DFT results

* HgIn₄P₄S (space group R3m): perturbation theory (r2SCAN) electronic permittivity, as AMSET was given it 9.6
* clinoenstatite-type magnesium metagermanate: r2SCAN+U density 4.43 g/cm³, energy above competing phases -8 meV/atom; vs experimental value: MgGeO3 (ilmenite, R-3): density 4.97 g/cm³